Simulation summary

Crystal	Symmetry	System	Theory	Remark	Result
MnCoAlB2	Amm2	(010) surface, 5.8 Å film	PBEsol	-	average DOS within approximately ±0.2 eV of the Fermi level 0.744 states/eV per atom
Ag3Pt	P-6m2, #187	-	r2SCAN	-	a 2.828 Å; c-axis lattice parameter 9.563 Å
C15 Fe2Yb	-	-	PBEsol	-	average DOS within approximately ±0.4 eV of the Fermi level 3.727 states/eV per atom; spin polarization around the Fermi energy -32.32 %; maximum local spin moment 1.546 μB
hexagonal InO3Y	P6_3cm, #185	yttrium-site tantalum (site 2 of 2), 1/6 substitution	PBEsol	doubtful	total magnetization of the cell 0.250 μB; maximum local spin moment 0.015 μB
Ba3Zn2Sn2	C2/m	-	r2SCAN	-	a 12.63 Å; cell parameter along the b axis 5.092 Å; c-axis lattice parameter 8.254 Å
Ag3CuZn12	P4/mmm, #123	zinc-site cadmium (site 2 of 5), 4.17% Cd-doped	r2SCAN	-	a 3.893 Å; c-axis lattice parameter 15.41 Å; average bond length at the dopant site (12 nearest neighbors) 2.816 Å; change in average atomic volume 1.515 %
CoTi4Zn3	P4/mmm, #123	(110) face, film 6.4 angstroms in thickness	r2SCAN	doubtful	surface formation energy 1.77 J m⁻²
CaSc2Zn9	C2/m, #12	neutral zinc-site vacancy (site 1 of 4), 36-atom simulation cell, with respect to the elemental phases	SevenNet-0 (machine-learned potential)	-	E_f 1.13 eV
As4Cd8Cs4KRb3Sb4	P1, #1	-	HSE06	-	mass per unit volume 5.173 g/cm^3; average nearest-neighbour interatomic distance 3.108 Å; a 9.565 Å; cell parameter along the b axis 9.566 Å; c-axis lattice parameter 10.03 Å; mean bond length at the Rb site for 8-fold coordination 3.678 Å
C2SiTi	P-4m2, #115	neutral silicon-site vacancy, supercell size: 32 atoms	PBEsol+SOC	doubtful: the moment doesn't fit the electron count, so bands are partly filled on this k-mesh	total magnetization of the cell 2.299 μB; maximum local spin moment 0.176 μB; maximum absolute m_orb over all atomic sites 0.000 μB
LaPPd5	P4/mmm, #123	-	LDA	-	average DOS within approximately ±0.4 eV of the Fermi level 0.377 states/eV per atom
BiMg8	I4/mmm, #139	-	LDA	-	average DOS within approximately ±0.2 eV of the Fermi level 0.410 states/eV per atom
Ag2InSr5	Fmmm, #69	neutral indium-site vacancy, supercell size: 32 atoms	r2SCAN+D4	-	average DOS within approximately ±0.4 eV of the Fermi level 0.749 states/eV per atom
At6LaLi3	C2, #5	neutral lithium-site vacancy (site 2 of 3), supercell size: 30 atoms	HSE06	-	calculated maximum bandgap in the neighbourhood of the Fermi energy 3.478 eV; calculated E_LUMO − E_HOMO 0.000 eV; total magnetization of the cell 1 μB; maximum local spin moment 0.172 μB
CoNi5	P4/mmm, #123	-	PBEsol	-	average DOS within approximately ±0.2 eV of the Fermi level 1.352 states/eV per atom; spin polarization around the Fermi energy -75.59 %; maximum local spin moment 1.719 μB
V2WRh	P4/mmm	Co substituting for Rh, 1 in 8	r2SCAN+rVV10	-	average DOS within approximately ±0.4 eV of the Fermi level 0.938 states/eV per atom; spin polarization around the Fermi energy 19.21 %; total magnetization of the cell 5.586 μB; maximum local spin moment 1.659 μB
BaSi2	P6/mmm, #191	(10-11) face, film 8.7 angstroms in thickness	MACE-MPA-0 (machine-learned potential)	-	surface formation energy 0.41 J m⁻²
InSb	P4_2/mnm, #136	(101) face, film 12.0 angstroms in thickness	PET-OMAD-S (machine-learned potential)	-	surface formation energy 0.39 J m⁻²
Al2B4MoNi3	Cm, #8	-	SOGGA	-	E_form -0.29 eV/atom
GaGeLaZn2	Imm2, #44	(010) face, film 8.6 angstroms in thickness	r2SCAN+SOC	-	E_vac − EF 3.94 eV
IrV3	Fm-3m, #225	(110) face, film 6.3 angstroms in thickness	PBEsol	-	average DOS within approximately ±0.2 eV of the Fermi level 1.223 states/eV per atom
PtVMoSe6	Cm	sheet, 2 layers	r2SCAN+rVV10	-	E_vac − EF 5.67 eV
M-type LuO4Ta	C2/c, #15	oxygen-site phosphorus (4-fold site), 3.12% P-doped	r2SCAN	-	total magnetization of the cell 1 μB; maximum local spin moment 0.422 μB
L12 NbRu3	-	-	MS-PBEl	-	average DOS within approximately ±0.4 eV of the Fermi level 1.075 states/eV per atom
SeSiY2	I4_1/amd, #141	(001) face, film 8.6 angstroms in thickness	HISS	-	E_vac − EF 3.78 eV
Ga2In6Se7Te	-	free-standing 2D crystal	r2SCAN	-	calculated maximum bandgap in the neighbourhood of the Fermi energy 1.914 eV; calculated E_LUMO − E_HOMO 1.914 eV
Cu3Ni	P4/mmm, #123	(110) face, film 7.1 angstroms in thickness	mBEEF	doubtful: it includes the strain energy of another functional's geometry	surface formation energy 1.66 J m⁻²
Al5W	P6_322, #182	aluminum-site molybdenum (site 3 of 3), 1/30 substitution	HSE06	doubtful: it includes the strain energy of another functional's geometry	substitutional energy 0.83 eV
AsO15Sr6V4	R3m, #160	-	PBEsol	-	calculated maximum bandgap in the neighbourhood of the Fermi energy 1.439 eV; calculated E_LUMO − E_HOMO 0.000 eV
AsBa2Pd6Si	R-3m, #166	-	r2SCAN+SOC	-	calculated band-gap energy 0.00 eV
CaFe2LaO6	R32, #155	neutral iron-site vacancy, 40-atom simulation cell, with respect to the elemental phases	PBEsol	-	E_f 3.01 eV
Pb5STe4	C2/m, #12	lead-site sodium (next to 6 Te), 1/15 substitution	r2SCAN-L	doubtful: it includes the strain energy of another functional's geometry	substitutional energy -0.32 eV